First-principles data

- tetragonal CuPdO2 in I4122, no. 98, temperature: 400: r2SCAN+U (remark: without scattering by spins) lattice thermal conductivity along the most conductive direction at 400 K (BTE, r2SCAN+U) 42.38 W/m·K, orientation-averaged κph at 400 K with all elements monoisotopic (Boltzmann transport, r2SCAN with a Hubbard U correction) 43.45 W/m·K, r2SCAN+U phonon thermal conductivity in the a direction at 400 K from Boltzmann transport theory 42.38 W/m·K, b-axis lattice thermal conductivity κl at T = 400 K from Boltzmann transport theory at the r²SCAN+U level 42.38 W/m·K, lattice thermal conductivity along the c axis at 400 K (BTE, r2SCAN+U) 40.28 W/m·K